Calculated properties

| compound | symmetry | theory | interband ε2 (0.5 eV) | interband ε2 (0.75 eV) | interband ε2 (1 eV) | interband ε2 (1.25 eV) | interband ε2 (1.5 eV) | interband ε2 (2 eV) |
|---|---|---|---|---|---|---|---|---|
| La2RuCuN | P4/mmm | r²SCAN | 52 | 26 | 21 | 24 | 22 | 18 |
| monoclinic InPt2Y | P2_1/m, no. 11 | r²SCAN | 52 | 49 | 41 | 31 | 24 | 19 |